First-principles data

compound; case; method; remark; Maxwellian electron-impact ionization rate coefficient at Te = 2 eV [m³/s]; Maxwellian electron-impact ionization rate coefficient at Te = 3 eV [m³/s]; Maxwellian electron-impact ionization rate coefficient at Te = 5 eV [m³/s]; Maxwellian electron-impact ionization rate coefficient at Te = 10 eV [m³/s]
gaseous InH2(OEt); name: ethoxodihydridoindium; binary-encounter-Bethe (BEB) theory on G0W0 levels//ωB97X-D3(BJ); not checked against measurements; 3e-16; 2.5e-15; 1.7e-14; 8.7e-14
gaseous InF3(PMe3); name: trifluoro(trimethylphosphine)indium; binary-encounter-Bethe (BEB) theory on G0W0 levels//ωB97X-D3(BJ); not checked against measurements; 1.7e-16; 2e-15; 1.7e-14; 1.1e-13